Calculated properties

| Formula | Space group | Case | Functional | Remark | Result |
|---|---|---|---|---|---|
| monoclinic InGaZnO4 (indium gallium zinc oxide) | P2/m, No. 10 | vacant Ga site neighboring a substitutional Sn impurity at the Ga site, with its cations ordered, net spin 1 μB at charge +1 and 2 μB at charge 0, in a metastable form at charge +1 | HISS | may be a broken-symmetry spin state; one charge is never the lowest (negative U); the spin is unsure; such barriers missed their lab check, and real ones can be far lower | classical barrier to hole trapping by the defect in charge state 0, from configuration-coordinate curves 0.00 eV; Marcus barrier height for hole trapping at the defect with charge 0 0.00 eV |
| rutile TiO2 | P42/mnm | Cr on Ti's site, net spin 2 μB at charge 0 and 3 μB at charge -1 | DD-r2SCAN | depends on the cell's size; the host also self-traps holes; from an extrapolated curve; such barriers missed their lab check, and real ones can be far lower | classical barrier to hole trapping by the defect in charge state -1, from configuration-coordinate curves 0.01 eV |
| monoclinic Ga2O3 | - | vacant Ga site neighboring a substitutional N impurity at the O site, on the Ga site with 4 O neighbours at a mean 1.84 Å and the O site with 3 Ga neighbours at a mean 1.87 Å, net spin 1 μB at charge -1 and 0 μB at charge -2, in a metastable form at charge -2 | HSE | one charge is never the lowest (negative U); the host also self-traps holes; such barriers missed their lab check, and real ones can be far lower | classical barrier to hole trapping by the defect in charge state -2, from configuration-coordinate curves 1.72 eV; Marcus barrier height for hole trapping at the defect with charge -2 0.73 eV |
| c-BN | - | N antisite on the B site, net spin 1 μB at charge +1 and 0 μB at charge 0 | HISS | from an extrapolated curve; such barriers missed their lab check, and real ones can be far lower | classical activation energy for electron capture at charge +1, from the CC diagram 1.86 eV |